Calculated properties

aqueous-phase oxidation of the Si-Si bond of SiH(OSiH3)(SiH3)-SiH3 (Si native-oxide cluster model) by H2O2 + HCl, 3 further explicit waters, etchant at 1 mol/L, its parts already together, one-step oxidation
functional: LC-ωPBE-D3(BJ)/SMD//B3LYP-D4
remark: this method missed its lab check; the change with temperature is unreliable
log10 of the Eyring rate per bond in s⁻¹ (80 °C, 1 mol/L of preassociated etchant): -7.8

diamond cubic Si in Fd-3m, C on Si's site next to Te on Si's site, in its lowest form at each charge
functional: DFT-HSE06
transition level above the valence band top at a hydrostatic volume change of -1.5% (+1/0): 0.490 eV
transition level above the valence band top at a hydrostatic volume change of +1.5% (+1/0): 0.521 eV
transition level above the valence band top at -2% biaxial strain in the (001) plane in the most favourable orientation (+1/0): 0.374 eV
transition level above the valence band top at +2% biaxial strain in the (001) plane in the most favourable orientation (+1/0): 0.353 eV
transition level above the valence band top at -1% strain under uniaxial stress along [110] in the most favourable orientation (+1/0): 0.412 eV
transition level above the valence band top at +1% strain under uniaxial stress along [110] in the most favourable orientation (+1/0): 0.457 eV

clean In0.5Ga0.5As(110), intact adsorbed MoO2Cl2, coverage 0.69 per nm²
functional: r²SCAN on r²SCAN+rVV10 geometries
remark: the alloy is an ordered stand-in
shift of the vacuum level by the adsorbate (relative to the adsorbate-free surface): 0.33 eV

transition state in the aqueous cleavage of the Hf-N bond of HfF3-NH2 (a cluster model of the oxidised surface of a nitride of Hf) by acid hydrolysis with H3O⁺, 3 further explicit waters, etchant at 1 mol/L, hydrolysis; at this point: Hf-N breaks and H transfer
functional: ωB97M-V/SMD//B3LYP-D4
Hf-N Wiberg bond order (bond to the leaving group): 0.13
intrinsic atomic orbital charge on the central Hf: 1.86 e
intrinsic atomic orbital charge on the leaving N: -0.84 e

ZrSi2 in Cmcm, Ir migration by the interstitial mechanism, axes c < a < b
functional: DFT-r2SCAN
Bader charge of Ir (at the transition state): -2.04 e
magnetic moment of Ir (at the transition state): 0 μB
relaxation volume (at the transition state): 17.8 Å³
shortest Ir-Si distance (at the transition state): 2.28 Å
shortest Ir-Zr distance (at the transition state): 2.79 Å

Mn-doped 2H-MoSe2 (P63/mmc) with 4.17% of Mo sites substituted (6.7×10²⁰ cm⁻³), bulk layered crystal, periodic array of neutral dopants, at the undoped r2SCAN+rVV10 lattice, site symmetry mm2, no spin-orbit coupling
functional: TASK on r²SCAN+rVV10 geometries
remark: not checked against measurements; another form is close in energy, and other methods may prefer it; the valence band edge is ill-defined
theoretical mean energy of the majority-spin Mn d level in the gap (above the valence band edge): 0.79 eV
theoretical bottom of the majority-spin Mn d level in the gap (above the valence band edge): 0.71 eV
theoretical top of the majority-spin Mn d level in the gap (above the valence band edge): 0.85 eV
filling of the majority-spin Mn d level in the gap: 0.0 %
share on Mn of the majority-spin Mn d level in the gap: 34 %

the reaction Si3H8* + F* → SiH3SiH2SiH2* + HF* on Si-terminated PtSi(011) (axes b < a < c) precovered with 5.1 F per nm², 1.58 nm² cell
functional: RPBE//rev-vdW-DF2
reverse activation barrier from the separately adsorbed products: 1.62 eV

Ge(111):Cl with one Cl per top Ge, etch step (*Ge)GeCl3 + *Ge-Cl → *Ge-*Ge + GeCl4(g), where the two that stay were already bonded before the step (GeCl4 leaving, with a neighbour's Cl; once the site has reacted with 2 HCl), 1.25 nm² cell
functional: rev-vdW-DF2//r²SCAN+rVV10
remark: r2SCAN+rVV10 missed its lab check on barriers; includes the strain of a crowded layer; its electronic state is in doubt
activation barrier: 0.11 eV
overall barrier (largest rise from any state to a later one, desorption included): 0.31 eV

amorphous multicomponent oxide with In, Ga and Zn cations in a mole ratio of 4:1:1, O atom (bonded to 3 In; 2.67 Å from the defect) at an O vacancy holding one H (charge +1; as H on metal; the missing O was bonded to 2 In, 1 Ga and 1 Zn; nearest metals Ga at 1.9 Å, In at 2.3 Å, Zn at 2.5 Å, In at 2.7 Å and In at 3.9 Å)
functional: LAK on r²SCAN geometries
remark: such values missed their lab check; a learned potential made the glass
quadrupole coupling C_Q of ¹⁷O: 4.83 MHz

Ru(acac)2(CO)2* → Ru(acac)(CO)2* + acac* on Ru(0001) with 13.2 Al nm⁻² preadsorbed, 1.59 nm² cell, acac: acetylacetonate
functional: RPBE//rev-vdW-DF2
remark: the surface itself rearranges; the search may have missed a lower arrangement of the layer; it binds differently on the clean surface; the clean surface's value is doubtful
energy of the transition state less that on the clean surface, both relative to the gas: -0.46 eV

a single Mn adatom at an A step (with a square microfacet) of Ti(0001)
functional: DFT-PBEsol
remark: the adatom is metastable, as it's lower once it enters or rearranges the surface; the program warned about an electronic state; functionals disagree on its spin
distance to the nearest Ti atom (at the step's foot): 2.26 Å
magnitude of its Hirshfeld spin moment (at the step's foot): 0.00 μB

thermal ALD of HfN on Hf/N-terminated HfN(100) using HfBr4 and then NH3, doses: 10 Pa for 2 s then 100 Pa for 10 s, with 5 s purges
functional: a mean-field microkinetic model on r²SCAN+rVV10//rev-vdW-DF2 (worse than guessing on published processes)
remark: this model missed its lab check; the model lacks some of a nitride's states, so a lack of growth may be false; saturation is unsure, as dense layers rebuild the surface; no growth of HfN; that may be false, as this functional puts deposition too far uphill
net Hf growth per cycle (400 °C): 0.00 atoms/nm²
net N growth per cycle (400 °C): 0.00 atoms/nm²

process H2O2 + Si(OH)3(NHSi(OH)3) → Si(OH)3(NH2) + Si(OH)3(OOH) in the aqueous phase, undissociated molecules at 1 mol/L in pure water, no explicit solvent
functional: LC-ωPBE-D3(BJ)/SMD//B3LYP-D4
remark: checked against only a few measurements
Gibbs energy of reaction at 25 °C: -11.6 kJ/mol

Si dangling bond (Ge, O, Si back bonds) near the interface in HfO2/SiO2/Si0.75Ge0.25(001) strained to match Si, 0.6 Å into the Si0.75Ge0.25 from interface 1, the upper (001) face of Si0.75Ge0.25 against SiO2, total charge +1, reaction: Si-H → H in one of that atom's back bonds
functional: HISS
remark: one path at one site in one model; the end is hardly a minimum; the same calculation in HSE06 missed its lab check
energy of the final state relative to the neutral passivated site alone and a hole at the valence edge of Si0.75Ge0.25: 2.05 eV

Co(0001) with its terrace covered by 1.2 F per nm², etch step *CoF + *F → CoF2(g) (the Co is an adatom, and takes F from the terrace), 0.84 nm² cell
functional: transition-state theory on r²SCAN+rVV10
remark: not checked against measurements; the products lie above the transition state
log10 of the rate constant of crossing the barrier in s⁻¹ (from the start of the path, 25 °C): 5.0
log10 of the rate constant of crossing the barrier in s⁻¹ (from the start of the path, 250 °C): 8.4
log10 of the rate constant of crossing the barrier in s⁻¹ (from the start of the path, 600 °C): 10.2

gas-phase oxidative addition Ru(tmm)(CO)2 + H2S → RuH(tmm)(SH)(CO)2, tmm: trimethylenemethane
functional: transition-state theory with Eckart tunneling on ωB97M-V//ωB97X-D3(BJ)
remark: this method missed its lab check on rates; needs a change of spin, so may be far slower; may be far slower at low pressure; a path in another spin may be far faster
log10 of the rate constant in cm³ molecule⁻¹ s⁻¹ (100 °C, triplet path, high-pressure limit): -30.9
log10 of the rate constant in cm³ molecule⁻¹ s⁻¹ (200 °C, triplet path, high-pressure limit): -27.0
log10 of the rate constant in cm³ molecule⁻¹ s⁻¹ (300 °C, triplet path, high-pressure limit): -24.4
log10 of the rate constant in cm³ molecule⁻¹ s⁻¹ (400 °C, triplet path, high-pressure limit): -22.5

Cu in Fm-3m, cleavage through a sheet of Mg on Cu sites in the (100) plane, 3.92 Mg per nm² or 1 per 4 primitive cells of the plane, neutral cell, cut between atomic planes 1.79 Å apart
functional: DFT-r2SCAN
remark: not checked against measurements
change in the rigid work of separation per Mg atom (from the pure crystal's): -0.42 eV
peak traction (in rigid separation): 21.2 GPa
relative change in the peak traction (from the pure crystal's): -9.7 %

reaction CH3OH* → CH3* + OH* on Ir(111) precovered with 1.9 hfac per nm², 1.61 nm² cell, hfac: hexafluoroacetylacetonate
functional: r²SCAN+rVV10//rev-vdW-DF2
remark: not checked against measurements; the layer rearranges into a higher form than its reference, and a lower one may exist
reaction energy (each species adsorbed separately): 0.20 eV

gallium zinc oxide (amorphous, 1 Ga per 5 Zn), O atom (bonded to 1 Ga and 3 Zn; 3.34 Å from the defect) at interstitial H (charge -1; as a hydroxyl; nearest metals Zn at 2.5 Å, Zn at 2.5 Å, Zn at 2.8 Å, Zn at 2.9 Å and Ga at 3.0 Å)
functional: DFT-r2SCAN
remark: not checked against measurements; a learned potential made the glass; metals trap two of the electrons, and in HSE06 such forms are almost never as stable as charge +1; includes a lasting rearrangement of the glass; without the cell's charged background, about 0.2 eV higher per unit of positive charge; with the core hole its sign may differ
initial-state O 1s binding-energy shift (relative to its element's mean in the defect-free film): -0.18 eV
initial-state O 1s binding-energy shift (relative to the same atom without the defect): -0.09 eV

adsorbate-free W(110), C atom (in C4H10O2P; bonded to 3 H and C) of reacted BuPO3H2 (split into C4H10O2P (on W) and OH (on W)), coverage 0.67 per nm²
functional: r²SCAN ΔSCF on r²SCAN+rVV10 geometries
remark: its lab check passed, but had no case like this; other products may be lower
core-level C 1s binding energy (from the Fermi level, calibrated to one measured line): 284.61 eV

rhombohedral LaAlO3 in R-3c, vacancy of O, net spin 0 μB at charge +2 and 1 μB at charge +1
functional: DD-r²SCAN
remark: such values missed their lab check
vertical emission energy if radiative (electron capture at charge +2): 0.97 eV
vertical photoionization energy (electron release from charge +1): 3.50 eV
vertical emission energy if radiative (hole capture at charge +1): 2.75 eV
vertical photoionization energy (hole release from charge +2): 5.27 eV

hexagonal La2O3 in P-3m1, #164, Ge_La, charge -2, spin 1/2, about C1 symmetry, nucleus: O with 1 Ge at 1.94 Å and 3 La at 2.37 to 2.55 Å, 1.94 Å from the atom with the most spin
functional: DFT-HSE06
remark: this charge is never the stable one
isotropic ¹⁷O hyperfine coupling a: -7.84 MHz
axial ¹⁷O hyperfine coupling b (A∥ = a + 2b): -9.99 MHz
quadrupole coupling eQVzz/h of ¹⁷O: -2.68 MHz
field-gradient asymmetry η: 0.40
net spin on the atom (in its Voronoi cell): 0.072 electrons
net s spin on the atom (in its PAW sphere): 0.001 electrons

MoSi2 in I4/mmm, Y on Si's site
functional: DFT-r2SCAN
Bader charge of Y: 1.39 e
magnetic moment of Y: 0 μB
relaxation volume: 16.3 Å³
shortest Y-Mo distance: 2.70 Å
shortest Y-Si distance: 2.73 Å

N1 Ti1 in Fm-3m, #225, ordered alloy formed by replacing 1 out of every 8 N atoms with Si, neutral Ti8N7Si cell of symmetry Fm-3m, in tension along [100], other stresses relaxed
functional: DFT-r2SCAN
strain energy (at 1% tensile strain): 1.5 meV/atom
strain energy (at 2.5% tensile strain): 8.8 meV/atom
strain energy (at 5% tensile strain): 31.8 meV/atom
strain energy (at 7.5% tensile strain): 64.9 meV/atom
strain energy (at 10% tensile strain): 104.8 meV/atom
strain energy (at 12.5% tensile strain): 148.4 meV/atom

reaction of H3PO4 with Si(OH)2F–OSiH3 (model compound for SiO2) that cleaves the Si–O linkage in aqueous solution, 1 further explicit water, etchant at 1 mol/L, associative path
functional: ωB97M-V/SMD//B3LYP-D4
remark: this method missed its lab check
gas-phase electronic part of the Gibbs energy barrier at 25 °C: -41.3 kJ/mol
continuum solvation part of the Gibbs energy barrier at 25 °C: 32.9 kJ/mol
zero-point part of the Gibbs energy barrier at 25 °C: 6.7 kJ/mol
thermal enthalpy part of the Gibbs energy barrier at 25 °C: -5.1 kJ/mol
entropic (-TΔS) part of the Gibbs energy barrier at 25 °C: 64.2 kJ/mol

Na2Si2O5 (amorphous), reaction Na-O + NH3 → Na-NH2 + H-O of one molecule with one Na-O bond, lowest found in a search over such bonds
functional: PBE0-D3(BJ) on r²SCAN+rVV10 geometries
remark: the same calculation in r2SCAN+rVV10 missed its lab check on reaction energies; a learned potential made the glass; the search is unsure in glasses with a metal; includes a lasting rearrangement of the glass
reaction energy (from the free gas and the empty glass, negative if favourable): 0.17 eV

the aqueous cleavage of the Si-O bond of Si(OH)3-OSi(OSiH3)3 (a cluster model of SiO2) by HF with H3O⁺, 3 further explicit waters, etchant at 1 mol/L, its parts already together, associative path
functional: ωB97M-V/SMD//B3LYP-D4
remark: this method missed its lab check
Gibbs energy barrier at 25 °C (largest rise from the reactants or any minimum reached first): 62.3 kJ/mol
log10 of the Eyring rate per bond in s⁻¹ (25 °C, 1 mol/L of preassociated etchant): 1.9

Zr(NEtMe)4 adsorbed on hydroxylated rutile SnO2(110), with 4.7 terminal OH and 4.7 bridging OH per nm², coverage 0.58 per nm², intact
functional: r²SCAN+rVV10
remark: not checked against measurements; the gap nearly closes, so it's sensitive to the cell and method; depends on the slab's thickness; at best metastable, as a reacted form is lower in r2SCAN+rVV10
adsorption energy (negative if bound): -1.10 eV

InP (F-43m) with Y on 6.25% of the In sites (1.2×10²¹ cm⁻³), periodic array of neutral dopants, at the undoped r2SCAN+rVV10 lattice, no spin-orbit coupling
functional: LAK on r²SCAN geometries
remark: not checked against measurements
number of free carriers per dopant in the host's bands: 0.00

cubic Co1 Si2 in Fm-3m, #225, (111) cleavage through a layer of substitutional Sb on Si sites, fluorite-type structure, 2.05 Sb per nm² or 1 per 4 primitive cells of the plane, neutral cell, cut between atomic planes 1.53 Å apart, with Si outermost on both sides
functional: PBEsol on rescaled r²SCAN geometries
remark: not checked against measurements
change in the relaxed work of separation per Sb atom (its segregation energy from the crystal to the new surface, negative if it embrittles): -2.16 eV
relative change in the relaxed work of separation (from the pure crystal's): -20.7 %
relaxed work of separation (both faces together): 2.71 J/m²

aqueous acid attack by H3O⁺ on cluster-modeled AlN (Al(OH)2(H2O)-NHAl(OH)2(H2O)) with hydrolytic Al-N bond rupture, 3 further explicit waters, etchant at 1 mol/L, hydrolysis
functional: LC-ωPBE-D3(BJ)/SMD//B3LYP-D4
remark: this method missed its lab check; includes the metal's uptake of water; the metal may hold too few waters; forms with a further bridge, which can be much lower, were left out
Gibbs energy of the product complex relative to the separated reactants (25 °C): -85.8 kJ/mol

wurtzite GaN in P63mc, Ca on Ga's site next to Sc on Ga's site, charge -1, atom: Ca with 4 N at 2.22 to 2.24 Å, part of the defect
functional: r²SCAN ΔSCF
remark: such values missed their lab check, which had only other elements
core-level Ca 2p binding-energy shift (relative to Ca on Ga's site at charge -1): 0.04 eV
initial-state part of the Ca 2p shift (relative to Ca on Ga's site at charge -1): 0.06 eV
final-state (screening) part of the Ca 2p shift (relative to Ca on Ga's site at charge -1): -0.02 eV